interstitial hydrogen in amorphous gallium zinc oxide (Ga:Zn = 1:2), 156-atom cell, configuration 1 | r2SCAN + transition-state theory (remark: a learned potential made the glass; the activation energy is too high, to judge by measurements) | log10(D [cm²/s]) (q = +1, T = 100 °C) -17.0 | log10(D [cm²/s]) (q = +1, T = 200 °C) -13.7 | log10(D [cm²/s]) (q = +1, T = 300 °C) -11.6 | log10(D [cm²/s]) (q = +1, T = 400 °C) -10.1
interstitial hydrogen in amorphous In₂O₃, 180-atom cell, configuration 7 | HISS + transition-state theory with r2SCAN prefactors (remark: a learned potential made the glass; the activation energy is too high, to judge by measurements) | log10(D [cm²/s]) (q = +1, T = 100 °C) -17.1 | log10(D [cm²/s]) (q = +1, T = 200 °C) -14.0 | log10(D [cm²/s]) (q = +1, T = 300 °C) -12.0
interstitial hydrogen in amorphous indium tin oxide (In:Sn = 9:1), 153-atom cell, configuration 4 | HSE06 + transition-state theory with r2SCAN prefactors (remark: a learned potential made the glass; the activation energy is too high, to judge by measurements on In-Ga-Zn oxides) | log10(D [cm²/s]) (q = +1, T = 100 °C) -15.5 | log10(D [cm²/s]) (q = +1, T = 200 °C) -12.8 | log10(D [cm²/s]) (q = +1, T = 300 °C) -11.0 | log10(D [cm²/s]) (q = +1, T = 400 °C) -9.8
H interstitial in amorphous In-Ga-Zn-O (In:Ga:Zn = 1:4:1), 174-atom cell, configuration 6 | DD-PBE0 + transition-state theory with r2SCAN prefactors (remark: a learned potential made the glass; the activation energy is too high, to judge by measurements) | log₁₀ D_eff (cm² s⁻¹) at 100 °C, accounting for trapping in charge state -1, with the Fermi level at the conduction-band minimum -30.2 | log₁₀ D_eff (cm² s⁻¹) at 200 °C, accounting for trapping in charge state -1, with the Fermi level at the conduction-band minimum -24.0 | log₁₀ D_eff (cm² s⁻¹) at 300 °C, accounting for trapping in charge state -1, with the Fermi level at the conduction-band minimum -20.0 | log₁₀ D_eff (cm² s⁻¹) at 400 °C, accounting for trapping in charge state -1, with the Fermi level at the conduction-band minimum -17.2
H interstitial in amorphous In-Ga-Zn-O (In:Ga:Zn = 2:1:1), 171-atom cell, configuration 4 | HSE06 (relaxed in HSE06) + transition-state theory with r2SCAN prefactors (remark: a learned potential made the glass; the activation energy is too high, to judge by measurements) | log10(D [cm²/s]) (q = +1, T = 100 °C) -16.6
interstitial H in amorphous In-Ga-Zn oxide (In:Ga:Zn = 3:2:1), mean over samples | r2SCAN + transition-state theory (remark: a learned potential made the glass; the activation energy is too high, to judge by measurements) | log10(D [cm²/s]) (q = +1, T = 100 °C) -16.3
H interstitial in amorphous In-Ga-Mg-O (In:Ga:Mg = 1:1:1), 154-atom cell, configuration 5 | r2SCAN + transition-state theory (remark: a learned potential made the glass; the activation energy is too high, to judge by measurements on In-Ga-Zn oxides) | log10(D [cm²/s]) (q = +1, T = 100 °C) -24.4 | log10(D [cm²/s]) (q = +1, T = 200 °C) -19.2 | log10(D [cm²/s]) (q = +1, T = 300 °C) -15.8 | log10(D [cm²/s]) (q = +1, T = 400 °C) -13.5
interstitial hydrogen in amorphous Ga₂O₃, 180-atom cell, configuration 4 | r2SCAN + transition-state theory (remark: a learned potential made the glass; the activation energy is too high, to judge by measurements) | log₁₀ D_eff (cm² s⁻¹) at 100 °C, accounting for trapping in charge state -1, with the Fermi level at the conduction-band minimum -16.1 | log₁₀ D_eff (cm² s⁻¹) at 200 °C, accounting for trapping in charge state -1, with the Fermi level at the conduction-band minimum -13.1 | log₁₀ D_eff (cm² s⁻¹) at 300 °C, accounting for trapping in charge state -1, with the Fermi level at the conduction-band minimum -11.2
interstitial H in amorphous In-W-Zn oxide (In:W:Zn = 3:1:2), 155-atom sample no. 4 | HSE06 + transition-state theory with r2SCAN prefactors (remark: a learned potential made the glass; the activation energy is too high, to judge by measurements on In-Ga-Zn oxides) | log₁₀ D_eff (cm² s⁻¹) at 100 °C, accounting for trapping in charge state -1, with the Fermi level at the conduction-band minimum -22.3 | log₁₀ D_eff (cm² s⁻¹) at 200 °C, accounting for trapping in charge state -1, with the Fermi level at the conduction-band minimum -18.0 | log₁₀ D_eff (cm² s⁻¹) at 300 °C, accounting for trapping in charge state -1, with the Fermi level at the conduction-band minimum -15.3 | log₁₀ D_eff (cm² s⁻¹) at 400 °C, accounting for trapping in charge state -1, with the Fermi level at the conduction-band minimum -13.3
an O vacancy in amorphous Ga-Zn oxide (Ga:Zn = 1:5), 150-atom sample no. 6 | r2SCAN + transition-state theory (remark: a learned potential made the glass; not checked against measurements; corrected for the glass's own relaxation) | log10(D [cm²/s]) (q = +2, T = 100 °C) -20.7 | log10(D [cm²/s]) (q = +2, T = 200 °C) -16.1 | log10(D [cm²/s]) (q = +2, T = 300 °C) -13.1 | log10(D [cm²/s]) (q = +2, T = 400 °C) -11.2
interstitial hydrogen in amorphous indium germanium oxide (In:Ge = 5:1), 155-atom cell, configuration 3 | r2SCAN + transition-state theory (remark: a learned potential made the glass; the activation energy is too high, to judge by measurements on In-Ga-Zn oxides) | log10(D [cm²/s]) (q = +1, T = 100 °C) -16.6 | log10(D [cm²/s]) (q = +1, T = 200 °C) -13.4 | log10(D [cm²/s]) (q = +1, T = 300 °C) -11.3 | log10(D [cm²/s]) (q = +1, T = 400 °C) -9.8